r2SCAN gives TiRu2P2 (space group #139) an atomic volume of 14.1 A^3/atom.